DFT results

We ran WC on a (100)-oriented slab of Pb4CdTe5 (~8 Å thick ({322} of the parent cubic lattice), outermost Te replaced by Se) and found that its IP is 4.5 eV.

We ran DFT (r2SCAN) on the Al_Rh defect in tetragonal CaRhN (P42/mmc) (1 in every 8 substituted) and found that its substitution energy E_sub is -0.6 eV.

We ran r2SCAN+SOC on rhombohedral Pt3B2 (10-10) (R-3c) (6.8 Å thick film) and found that its surface formation energy is 1.8 J/m^2.

When rhombohedral RbNbCl6 (11-20) (R-3m) (4.8 Å thick film) is calculated with hybrid DFT (HSE06), the surface formation energy is 0.0 J/m^2.

We ran DFT (r2SCAN) on a neutral Cu vacancy in Pd2CuIn (P4/mmm) (32-atom cell) and found that its DOS within ~0.4 eV of EF is 0.246 states/eV per atom.

When tetragonal Na2Fe2OSe2 (100) (I4/mmm) (6.0 Å thick film) is calculated with PBEsol+DMFT, the highest long-lived on-site d-electron moment in the paramagnetic (PM) phase is 3.354 μB and the highest instantaneous on-site magnetic moment of the d electrons is 3.433 μB.

We ran DFT (r2SCAN) on the neutral V_Rb defect in orthorhombic rubidium hydrosulfide (Cmcm) (24-atom supercell) and found that its average displacement of first-nearest-neighbor atoms away from the defect site is -0.200 Å and its greatest distance moved by any host atom is 0.743 Å.

We ran HSE12s on the Gd_La defect in orthorhombic La2Cu2O5 (Pbam) (1 in every 8 substituted) and found that its highest spin magnetic moment among all atomic sites is 6.962 μB.